First-principles data

Task: estimate the PBEsol on rescaled r2SCAN geometries result for a freestanding 1.13-nm-thick (110)-oriented thin film of copper dialuminide [No. 140] (11 atomic layers, both faces Al-terminated and cut 0.77 Å above the next Cu layer, 300 K, current along [1-1-1]) (remark: not checked against measurements).
Answer: ballistic conductance per width (Fermi level shifted by -0.2 eV) 14.1 G₀/nm, ballistic conductance per width (Fermi level shifted by -0.1 eV) 13.4 G₀/nm, ballistic conductance per width (Fermi level shifted by +0.1 eV) 13.6 G₀/nm and ballistic conductance per width (Fermi level shifted by +0.2 eV) 13.7 G₀/nm

Task: estimate the r2SCAN result for a freestanding 1.04-nm-thick (100)-oriented thin film of ruthenium monoaluminide [No. 221] (7 atomic layers, both faces Al-terminated, 300 K, current along [011]) (remark: not checked against measurements).
Answer: ballistic conductance per width (Fermi level shifted by -0.2 eV) 13.9 G₀/nm, ballistic conductance per width (Fermi level shifted by -0.1 eV) 12.1 G₀/nm, ballistic conductance per width (Fermi level shifted by +0.1 eV) 9.06 G₀/nm and ballistic conductance per width (Fermi level shifted by +0.2 eV) 8.29 G₀/nm

Q: What does PBEsol + non-self-consistent spin-orbit coupling on rescaled r2SCAN geometries give for a free-standing 1.1 nm thick (100) film of Mo [Im-3m] (7 atomic layers, 300 K, current along [011]) (remark: not checked against measurements; functionals differ widely on its moments)?
A: The ballistic conductance per width is 13.9 G₀/nm, the ballistic conductance per cross-sectional area is 0.987 ×10¹⁵ S/m², the ratio to the bulk's ballistic conductance per area is 0.807 and the ratio to the bulk's conductivity (at the same constant relaxation time) is 0.394.

Task: estimate the RPBE on rescaled r2SCAN geometries result for a freestanding 4.03-nm-thick (111)-oriented thin film of metallic silver [No. 225] (17 atomic layers, 300 K, current along [1-21]) (remark: not checked against measurements).
Answer: ballistic conductance per width (Fermi level shifted by -0.2 eV) 42.2 G₀/nm, ballistic conductance per width (Fermi level shifted by -0.1 eV) 42.6 G₀/nm, ballistic conductance per width (Fermi level shifted by +0.1 eV) 43.0 G₀/nm and ballistic conductance per width (Fermi level shifted by +0.2 eV) 43.2 G₀/nm

Task: estimate the RPBE on rescaled r2SCAN geometries result for a free-standing 2.99 nm thick (111) film of Al [Fm-3m] (13 atomic layers, 300 K, current along [1-21]) (remark: not checked against measurements).
Answer: ballistic conductance per width 45.8 G₀/nm, ballistic conductance per cross-sectional area 1.16 ×10¹⁵ S/m², ratio to the bulk's ballistic conductance per area 0.784 and ratio to the bulk's conductivity (at the same constant relaxation time) 0.665

Task: estimate the PBEsol + non-self-consistent spin-orbit coupling on rescaled r2SCAN geometries result for a free-standing 1.43 nm thick (0001) film of MoP [P-6m2] (9 atomic layers, both faces Mo-terminated, 300 K, current along [11-20]) (remark: not checked against measurements).
Answer: ballistic conductance per width (Fermi level shifted by -0.2 eV) 13.6 G₀/nm, ballistic conductance per width (Fermi level shifted by -0.1 eV) 12.5 G₀/nm, ballistic conductance per width (Fermi level shifted by +0.1 eV) 10.6 G₀/nm and ballistic conductance per width (Fermi level shifted by +0.2 eV) 11.0 G₀/nm

Task: estimate the PBEsol on rescaled r2SCAN geometries result for a freestanding 0.78-nm-thick (001)-oriented thin film of moly disilicide [No. 139] (6 atomic layers, both faces Si-terminated and cut 1.29 Å above the next Mo layer, 300 K, current along [110]) (remark: not checked against measurements; very sensitive to the Fermi level).
Answer: ballistic conductance per width (Fermi level shifted by -0.2 eV) 8.04 G₀/nm, ballistic conductance per width (Fermi level shifted by -0.1 eV) 5.38 G₀/nm, ballistic conductance per width (Fermi level shifted by +0.1 eV) 6.07 G₀/nm and ballistic conductance per width (Fermi level shifted by +0.2 eV) 6.80 G₀/nm

Q: What does r2SCAN give for a freestanding 0.27-nm-thick (11-20)-oriented thin film of elemental ruthenium [No. 194] (2 atomic layers, 300 K, current along [0001]) (remark: not checked against measurements; magnetic here, unlike the bulk, perhaps spuriously; functionals differ widely on its moments)?
A: The ballistic conductance per width is 3.38 G₀/nm, the ballistic conductance per cross-sectional area is 0.966 ×10¹⁵ S/m², the ratio to the bulk's ballistic conductance per area is 0.575, the ratio to the bulk's conductivity (at the same constant relaxation time) is 0.240 and the share of the ballistic conductance in the majority spin channel is 45 %.

Q: What does r2SCAN give for a free-standing 1.04 nm thick (100) film of RhAl [Pm-3m] (7 atomic layers, both faces Al-terminated, 300 K, current along [011]) (remark: not checked against measurements; the relaxation wasn't fully converged; magnetic here, unlike the bulk, perhaps spuriously; functionals differ widely on its moments)?
A: The ballistic conductance per width (Fermi level shifted by -0.2 eV) is 7.09 G₀/nm, the ballistic conductance per width (Fermi level shifted by -0.1 eV) is 8.08 G₀/nm, the ballistic conductance per width (Fermi level shifted by +0.1 eV) is 9.90 G₀/nm and the ballistic conductance per width (Fermi level shifted by +0.2 eV) is 10.8 G₀/nm.

Q: What does r2SCAN give for a free-standing 0.64 nm thick (110) film of IrAl [Pm-3m] (3 atomic layers, with 7.9 H atoms/nm² adsorbed in an ordered layer on the top face, 300 K, current along [001]) (remark: not checked against measurements)?
A: The ballistic conductance per width is 7.71 G₀/nm, the ballistic conductance per cross-sectional area is 0.941 ×10¹⁵ S/m², the ratio to the bulk's ballistic conductance per area is 2.92, the ratio to the bulk's conductivity (at the same constant relaxation time) is 2.26 and the ratio to the clean film's ballistic conductance (along the same crystal direction) is 0.880.

Task: estimate the RPBE on rescaled r2SCAN geometries result for a freestanding 0.73-nm-thick (110)-oriented thin film of gold [No. 225] (5 atomic layers, 300 K, current along [1-10]) (remark: not checked against measurements).
Answer: ballistic conductance per width (Fermi level shifted by -0.2 eV) 8.52 G₀/nm, ballistic conductance per width (Fermi level shifted by -0.1 eV) 8.68 G₀/nm, ballistic conductance per width (Fermi level shifted by +0.1 eV) 8.86 G₀/nm and ballistic conductance per width (Fermi level shifted by +0.2 eV) 8.99 G₀/nm

Q: What does r2SCAN give for a free-standing 2.28 nm thick (110) film of Cu [Fm-3m] (18 atomic layers, 300 K, current along [001]) (remark: not checked against measurements)?
A: The ballistic conductance per width (Fermi level shifted by -0.2 eV) is 28.4 G₀/nm, the ballistic conductance per width (Fermi level shifted by -0.1 eV) is 28.4 G₀/nm, the ballistic conductance per width (Fermi level shifted by +0.1 eV) is 28.3 G₀/nm and the ballistic conductance per width (Fermi level shifted by +0.2 eV) is 28.3 G₀/nm.

Task: estimate the r2SCAN result for a freestanding 3.06-nm-thick (111)-oriented thin film of nickel monoaluminide [No. 221] (37 atomic layers, both faces Al-terminated, 300 K, current along [10-1]) (remark: not checked against measurements).
Answer: ballistic conductance per width 28.1 G₀/nm, ballistic conductance per cross-sectional area 0.712 ×10¹⁵ S/m², ratio to the bulk's ballistic conductance per area 0.692 and ratio to the bulk's conductivity (at the same constant relaxation time) 0.595

Q: What does RPBE on rescaled r2SCAN geometries give for a freestanding 0.44-nm-thick (111)-oriented thin film of elemental rhodium [No. 225] (2 atomic layers, 300 K, current along [1-21]) (remark: not checked against measurements; the relaxation wasn't fully converged)?
A: The ballistic conductance per width (Fermi level shifted by -0.2 eV) is 11.4 G₀/nm, the ballistic conductance per width (Fermi level shifted by -0.1 eV) is 11.4 G₀/nm, the ballistic conductance per width (Fermi level shifted by +0.1 eV) is 10.8 G₀/nm and the ballistic conductance per width (Fermi level shifted by +0.2 eV) is 11.2 G₀/nm.

Q: What does RPBE on rescaled r2SCAN geometries give for a freestanding 0.84-nm-thick (111)-oriented thin film of AlPt [No. 198] (12 atomic layers, unlike faces with the top one Pt-terminated and cut 0.87 Å above the next Al layer, 300 K, current along [10-1]) (remark: not checked against measurements)?
A: The ballistic conductance per width (Fermi level shifted by -0.2 eV) is 3.91 G₀/nm, the ballistic conductance per width (Fermi level shifted by -0.1 eV) is 3.47 G₀/nm, the ballistic conductance per width (Fermi level shifted by +0.1 eV) is 2.12 G₀/nm and the ballistic conductance per width (Fermi level shifted by +0.2 eV) is 2.51 G₀/nm.

Task: estimate the r2SCAN result for a freestanding 0.39-nm-thick (100)-oriented thin film of iridium [No. 225] (2 atomic layers, 300 K, current along [011]) (remark: not checked against measurements; the relaxation wasn't fully converged; magnetic here, unlike the bulk, perhaps spuriously; functionals differ widely on its moments).
Answer: ballistic conductance per width (Fermi level shifted by -0.2 eV) 10.5 G₀/nm, ballistic conductance per width (Fermi level shifted by -0.1 eV) 10.5 G₀/nm, ballistic conductance per width (Fermi level shifted by +0.1 eV) 9.70 G₀/nm and ballistic conductance per width (Fermi level shifted by +0.2 eV) 9.37 G₀/nm

Q: What does RPBE on rescaled r2SCAN geometries give for a freestanding 0.92-nm-thick (100)-oriented thin film of zirconium(III) nitride [No. 225] (4 atomic layers, 300 K, current along [001]) (remark: not checked against measurements)?
A: The ballistic conductance per width is 11.1 G₀/nm, the ballistic conductance per cross-sectional area is 0.935 ×10¹⁵ S/m², the ratio to the bulk's ballistic conductance per area is 0.908 and the ratio to the bulk's conductivity (at the same constant relaxation time) is 0.773.

Q: What does r2SCAN give for a freestanding 1.17-nm-thick (001)-oriented thin film of tungsten silicide [No. 139] (9 atomic layers, both faces Si-terminated and cut 1.29 Å above the next W layer, 300 K, current along [010]) (remark: not checked against measurements)?
A: The ballistic conductance per width is 4.83 G₀/nm, the ballistic conductance per cross-sectional area is 0.320 ×10¹⁵ S/m², the ratio to the bulk's ballistic conductance per area is 2.49 and the ratio to the bulk's conductivity (at the same constant relaxation time) is 1.67.

Task: estimate the PBEsol on rescaled r2SCAN geometries result for a freestanding 1.84-nm-thick (010)-oriented thin film of nickel monosilicide [No. 62] (11 atomic layers, with 3.5 N atoms/nm² adsorbed in an ordered layer on the top face, 300 K, current along [001]) (remark: not checked against measurements).
Answer: ballistic conductance per width 7.94 G₀/nm, ballistic conductance per cross-sectional area 0.336 ×10¹⁵ S/m², ratio to the bulk's ballistic conductance per area 0.657, ratio to the bulk's conductivity (at the same constant relaxation time) 0.411 and ratio to the clean film's ballistic conductance (along the same crystal direction) 0.727

Q: What does r2SCAN give for a freestanding 1.87-nm-thick (110)-oriented thin film of elemental tantalum [No. 229] (8 atomic layers, 300 K, current along [001]) (remark: not checked against measurements)?
A: The ballistic conductance per width is 39.6 G₀/nm, the ballistic conductance per cross-sectional area is 1.64 ×10¹⁵ S/m², the ratio to the bulk's ballistic conductance per area is 0.932 and the ratio to the bulk's conductivity (at the same constant relaxation time) is 0.841.

Task: estimate the RPBE on rescaled r2SCAN geometries result for a freestanding 3.02-nm-thick (0001)-oriented thin film of osmium [No. 194] (14 atomic layers, 300 K, current along [11-20]) (remark: not checked against measurements).
Answer: ballistic conductance per width 48.0 G₀/nm, ballistic conductance per cross-sectional area 1.22 ×10¹⁵ S/m², ratio to the bulk's ballistic conductance per area 1.04 and ratio to the bulk's conductivity (at the same constant relaxation time) 0.974

Q: What does PBEsol on rescaled r2SCAN geometries give for a freestanding 1.18-nm-thick (111)-oriented thin film of scandium trialuminide [No. 221] (5 atomic layers, with 3.5 O atoms/nm² adsorbed in an ordered layer on the top face, 300 K, current along [10-1]) (remark: not checked against measurements)?
A: The ballistic conductance per width is 4.96 G₀/nm, the ballistic conductance per cross-sectional area is 0.327 ×10¹⁵ S/m², the ratio to the bulk's ballistic conductance per area is 0.567, the ratio to the bulk's conductivity (at the same constant relaxation time) is 0.264 and the ratio to the clean film's ballistic conductance (along the same crystal direction) is 0.935.

Q: What does PBEsol on rescaled r2SCAN geometries give for a freestanding 0.71-nm-thick (0001)-oriented thin film of tungsten monocarbide [No. 187] (5 atomic layers, both faces W-terminated, 300 K, current along [1-100]) (remark: not checked against measurements)?
A: The ballistic conductance per width (Fermi level shifted by -0.2 eV) is 6.00 G₀/nm, the ballistic conductance per width (Fermi level shifted by -0.1 eV) is 5.93 G₀/nm, the ballistic conductance per width (Fermi level shifted by +0.1 eV) is 5.69 G₀/nm and the ballistic conductance per width (Fermi level shifted by +0.2 eV) is 5.54 G₀/nm.

Q: What does RPBE on rescaled r2SCAN geometries give for a freestanding 0.75-nm-thick (110)-oriented thin film of cobalt disilicide [No. 225] (4 atomic layers, with 5 Cl atoms/nm² adsorbed in an ordered layer on the top face, 300 K, current along [001]) (remark: not checked against measurements)?
A: The ballistic conductance per width is 3.58 G₀/nm, the ballistic conductance per cross-sectional area is 0.364 ×10¹⁵ S/m², the ratio to the bulk's ballistic conductance per area is 0.463, the ratio to the bulk's conductivity (at the same constant relaxation time) is 0.133 and the ratio to the clean film's ballistic conductance (along the same crystal direction) is 0.561.